{"compound": "amorphous Ge24Sb19Se44S13", "method": "r2SCAN+rVV10", "remark": "a learned potential made the glass", "gravimetric density [g/cm³]": 4.572, "E-modulus [GPa]": 21.743, "average number of nearest neighbors per atom": 2.720, "average distance between bonded atoms [Å]": 2.482, "formation energy [eV atom⁻¹]": -0.179}
{"compound": "amorphous In50Zn50 oxide", "method": "r2SCAN+rVV10", "remark": "a learned potential made the glass", "specific mass [g/cm³]": 6.39}